When NiCuSn2 [P-3m1] is calculated with DFT-HSE06, the calculated E_gap is 0.00 eV.
We ran PBEsol+DMFT on the (110) surface of Sc2ZrPd [P4/mmm] (4.6 Å film) and found that its calculated E_gap is 0.00 eV.
When the (100) surface of Ti2Ni2Al [P4/mbm] (10.1 Å film) is calculated with HSE12s, the calculated E_gap is 0.00 eV.
We ran DFT-HSE06 on Ca3Al2O6 [I4/mmm] and found that its calculated E_gap is 4.21 eV.
We ran MS1 on the (100) surface of Sc2Si3 [Fdd2] (4.5 Å film) and found that its calculated E_gap is 0.00 eV.
We ran DFT (LDA) on Cu2MgSnSTe3 [Cm] (remark: doubtful: the gap is so narrow that the bands may be crossed or inverted) and found that its calculated E_gap is 0.14 eV.
We ran rev-vdW-DF2 on Zn4SSe2Te [R3m] and found that its calculated E_gap is 0.23 eV.
When a (100) thin film of Pd2Au6Al (about 14 Å thick (on the ordered crystal's own axes), with Pt for the outermost Au) is calculated with HISS+SOC, the calculated E_gap is 0.00 eV.
We ran DFT-PBEsol on Hg2SrZnO4 [P2/m] and found that its calculated E_gap is 1.35 eV.
We ran DFT-HSE06 on Sr2PbGe2 [Cmmm] and found that its calculated E_gap is 0.00 eV.
We ran DFT-PBEsol on the (010) surface of ZrGeO4 [P2_1/c] (7.0 Å film) and found that its calculated E_gap is 2.78 eV.
When the (100) surface of Pb2SnS3 [Immm] (4.1 Å film) is calculated with TPSS, the calculated E_gap is 1.73 eV.
We ran DFT-HSE06 on Sr4STe3 [Cmmm] and found that its calculated E_gap is 2.40 eV.
We ran HISS on the (100) surface of CaPdAuAg [I-4m2] (8.3 Å film) and found that its calculated E_gap is 0.00 eV.
When Fe5Ge3 [Im-3m] is calculated with LDA (VWN), the calculated E_gap is 0.00 eV.
We ran DFT-HSE06 on the (100) surface of CdHg4Se4Te [I-4m2] (4.4 Å film) and found that its calculated E_gap is 1.84 eV.